TaNbTiVSe8 in P-1, triclinic | PET-OMat-S (machine-learned potential) | aggregate shear-wave velocity VS: 2.683 km/s | Debye temperature from elastic constants: 314.5 K
ZrSnHf4O12 in I222, orthorhombic | SevenNet-l3i5 (machine-learned potential) | aggregate shear-wave velocity VS: 1.675 km/s | Debye temperature from elastic constants: 192.9 K
AlB3P4 in P-43m, cubic | DFT-PBEsol | aggregate shear-wave velocity VS: 6.064 km/s | Debye temperature from elastic constants: 833.4 K
Tl2AlInSe4 in I-42m, tetragonal | rev-vdW-DF2 | aggregate shear-wave velocity VS: 1.494 km/s | Debye temperature from elastic constants: 163.8 K
Sc5InY2N8 in Pm | PET-OMat-S (machine-learned potential) | aggregate shear-wave velocity VS: 4.824 km/s | Debye temperature from elastic constants: 684.4 K
Sr4Hf3NbO12 in P-1 | SevenNet-0 (machine-learned potential) | aggregate shear-wave velocity VS: 3.085 km/s | Debye temperature from elastic constants: 427.6 K
InGaAl2Se6 in P1, triclinic | MACE-MPA-0 (machine-learned potential) | aggregate shear-wave velocity VS: 2.034 km/s | Debye temperature from elastic constants: 223.3 K
SrCa3 in Pm-3m | DFT-PBE | aggregate shear-wave velocity VS: 2.004 km/s | Debye temperature from elastic constants: 186.8 K
Cs2Rb2Au7Sn2 in R3m, rhombohedral | PET-OMat-S (machine-learned potential) | aggregate shear-wave velocity VS: 1.138 km/s | Debye temperature from elastic constants: 119.5 K
Hf3ZrN4 in Pm-3m | PET-OMAD-S (machine-learned potential) | aggregate shear-wave velocity VS: 3.534 km/s | Debye temperature from elastic constants: 518.3 K
La4Pt4Bi3Sb in P-43m, cubic | DFT-r2SCAN | aggregate shear-wave velocity VS: 1.791 km/s | Debye temperature from elastic constants: 197.9 K
Li3AlGa2O6 in C2/m, monoclinic | revPBE | aggregate shear-wave velocity VS: 4.136 km/s | Debye temperature from elastic constants: 654.8 K
Hg7SeSTe5 in Cm, monoclinic | Stillinger-Weber (force field) | aggregate shear-wave velocity VS: 1.391 km/s | Debye temperature from elastic constants: 147.4 K
MgCdZn2Si2O8 in C2/m, monoclinic | MACE-MPA-0 (machine-learned potential) | aggregate shear-wave velocity VS: 3.575 km/s | Debye temperature from elastic constants: 543.5 K
Mo6MnFeAl4 in I4mm | PET-OMat-S (machine-learned potential) | aggregate shear-wave velocity VS: 3.208 km/s | Debye temperature from elastic constants: 436.2 K
Mg3ZnSi4N8 in P1 | PET-OMat-S (machine-learned potential) | aggregate shear-wave velocity VS: 5.579 km/s | Debye temperature from elastic constants: 833.6 K
NaAg2In3S6 in C2/m | PET-OMat-S (machine-learned potential) | aggregate shear-wave velocity VS: 1.926 km/s | Debye temperature from elastic constants: 232.0 K
ZrIn3N4 in Pm-3m, cubic | PET-MAD-S 1.6 (machine-learned potential) | aggregate shear-wave velocity VS: 3.647 km/s | Debye temperature from elastic constants: 518.4 K
GaAlAsP in I2_12_12_1, orthorhombic | DFT-r2SCAN | aggregate shear-wave velocity VS: 3.587 km/s | Debye temperature from elastic constants: 425.7 K
ScAl3Ga4O12 in R3 | SevenNet-l3i5 (machine-learned potential) | aggregate shear-wave velocity VS: 4.269 km/s | Debye temperature from elastic constants: 664.2 K
Mg2Li3NiIn2 in P-4m2, tetragonal | SevenNet-l3i5 (machine-learned potential) | aggregate shear-wave velocity VS: 1.993 km/s | Debye temperature from elastic constants: 256.1 K
Ga2Al4P3Sb3 in Pm, monoclinic | PET-OMat-S (machine-learned potential) | aggregate shear-wave velocity VS: 2.939 km/s | Debye temperature from elastic constants: 331.6 K
YGaSc3InN6 in Cm, monoclinic | PET-OMAD-S (machine-learned potential) | aggregate shear-wave velocity VS: 4.046 km/s | Debye temperature from elastic constants: 590.5 K
Li2Pd4BiAsO8 in P4mm, tetragonal | SevenNet-0 (machine-learned potential) | aggregate shear-wave velocity VS: 1.743 km/s | Debye temperature from elastic constants: 246.0 K
CaMg2AsN in C2/m | DFT-PBE | aggregate shear-wave velocity VS: 3.025 km/s | Debye temperature from elastic constants: 359.6 K
Lu2FeNi3B4C2 in C222, orthorhombic | PET-OMat-S (machine-learned potential) | aggregate shear-wave velocity VS: 2.727 km/s | Debye temperature from elastic constants: 416.1 K
FeNiC2O6 in R-3, rhombohedral | CHGNet 0.3.0 (machine-learned potential) | aggregate shear-wave velocity VS: 2.719 km/s | Debye temperature from elastic constants: 425.7 K
ZrCo6Si4Ge2 in P3m1, trigonal | PET-OMat-S (machine-learned potential) | aggregate shear-wave velocity VS: 3.989 km/s | Debye temperature from elastic constants: 568.8 K
In2GaAlN4 in Pm | DFT-PBE | aggregate shear-wave velocity VS: 3.584 km/s | Debye temperature from elastic constants: 500.2 K
InGaAl2O6 in Cm, monoclinic | MACE-MPA-0 (machine-learned potential) | aggregate shear-wave velocity VS: 3.760 km/s | Debye temperature from elastic constants: 557.6 K
Mg2Ge2C2SeS in Fmm2, orthorhombic | PET-MAD-S 1.6 (machine-learned potential) | aggregate shear-wave velocity VS: 3.407 km/s | Debye temperature from elastic constants: 435.6 K
Cd8ZnHg3S2Se10 in P1 | PET-OMat-S+D3(BJ) (machine-learned potential) | aggregate shear-wave velocity VS: 1.552 km/s | Debye temperature from elastic constants: 172.0 K